{"compound": "nickel silicide Ni₃Si", "space_group": "Pm3̄m, No. 221", "system": "point defect Fᵢ, lowest-energy site, F coordinated by 1 Si and 3 Ni, F from HF with H₂ as by-product", "method": "r2SCAN+rVV10 on rescaled r2SCAN geometries", "remark": "not checked against measurements", "solution energy (without zero-point energy) [eV]": 4.53, "solution energy (with zero-point energy from r2SCAN) [eV]": 4.49}
{"compound": "intermetallic CuAl₂", "space_group": "I4/mcm, No. 140", "system": "oxygen trapped by the aluminum vacancy, O coordination: 3 Al, incl. E_f(V_Al) vs. elemental Al, O source: O₂ gas", "method": "PBEsol on rescaled r2SCAN geometries", "remark": "not checked against measurements", "solution energy (without zero-point energy) [eV]": -2.52, "solution energy (with zero-point energy from r2SCAN) [eV]": -2.49}